DFT results

scalar-relativistic r2SCAN gives an isolated Cl⁰–Cr⁰ atom pair (lowest electronic state found, relative to the separate atoms) (remark: not checked against measurements) a two-body interaction energy at 1.1 Å separation of 44.07 eV, a two-body interaction energy at 1.2 Å separation of 28.45 eV, a two-body interaction energy at 1.3 Å separation of 17.71 eV, a two-body interaction energy at 1.4 Å separation of 10.27 eV, a two-body interaction energy at 1.5 Å separation of 5.130 eV and a two-body interaction energy at 1.6 Å separation of 1.619 eV.
scalar-relativistic PBE0 gives an isolated pair of neutral Mn and Hf atoms (lowest electronic state found, relative to the separate atoms) (remark: not checked against measurements) a two-body interaction energy at 0.7 Å separation of 650.3 eV, a two-body interaction energy at 0.8 Å separation of 360.6 eV and a two-body interaction energy at 0.9 Å separation of 204.7 eV.